First-principles data

Crystal, Space group, Method, LaSnO–LaPbO mixing energy (P4/nmm endmembers as reference) [meV per atom]
La4SnPb3O4, I4mm, TM, 1.796
La4Sn3PbO4, I4mm, HISS, 1.845